Calculated properties

According to TASK, an Al dangling bond (backed by three N) near the interface of Si3N4 on the polar faces of Al0.25Ga0.75N (0.7 Å into the Al0.25Ga0.75N from interface 1, the metal face, (0001), of Al0.25Ga0.75N against Si3N4) (remark: one site in one model; one charge is only metastable; the same calculation in HSE06 failed its lab check on Si and SiC) has an E$_{t}$ − E$_{v}$ (0/-1), Al$_{0.25}$Ga$_{0.75}$N of 3.98 eV.